Calculations on rhombohedral HfTi$_{3}$C$_{3}$N [R3m, no. 160] (-1.5% (0001) biaxial strain) with DFT (PBEsol) yield a density of states within about 0.2 eV of the Fermi energy of 0.185 states/eV per atom, an E$_{strain}$ of 9.046 meV per atom and a ⟨σ$_{∥}$⟩ (tension positive) of -9.378 GPa.
Calculations on δ-WN with DFT (PBEsol) yield a density of states within about 0.2 eV of the Fermi energy of 0.490 states/eV per atom and an avg. Fermi velocity v$_{F}$ of 7.300 10⁵ m/s.
Calculations on hexagonal NiCu$_{3}$ [P$\bar{6}$m2, no. 187] with r2SCAN meta-GGA yield a density of states within about 0.2 eV of the Fermi energy of 0.476 states/eV per atom and an avg. Fermi velocity v$_{F}$ of 5.853 10⁵ m/s.
With DFT (PBE), we obtain for fcc Cu a density of states within about 0.2 eV of the Fermi energy of 0.305 states/eV per atom, an avg. Fermi velocity v$_{F}$ of 10.89 10⁵ m/s, a G$_{VRH}$ of 50.42 GPa, an E$_{VRH}$ of 135.2 GPa, a C$_{11}$ of 175.8 GPa and a C$_{12}$ of 123.8 GPa. Experiment gives it a shear modulus of 48.3 GPa (fcc), a Young's modulus of 123 GPa (approximate value), a C11 of 169 GPa (fcc) and a C12 of 121.4 GPa (A1, single crystal, 298 K, adiabatic).
Calculations on trigonal WNbS$_{3}$Se [P3m1, no. 156] with DFT (PBE) yield a density of states within about 0.2 eV of the Fermi energy of 0.456 states/eV per atom.
Calculations on hexagonal AuCo$_{4}$In$_{3}$ [P$\bar{6}$m2, no. 187] with DFT (PBEsol) yield a density of states within about 0.2 eV of the Fermi energy of 1.129 states/eV per atom, a spin polarization near the Fermi level of -65.28 % and a highest spin magnetic moment among all atomic sites of 1.849 μB.
With WC, we obtain for NaCl-type YSe a density of states within about 0.2 eV of the Fermi energy of 0.490 states/eV per atom and an avg. Fermi velocity v$_{F}$ of 8.543 10⁵ m/s.
Calculations on Sn2Si2CGe3 [R3m] with DFT (PBEsol) yield a density of states within about 0.2 eV of the Fermi energy of 0.243 states/eV per atom.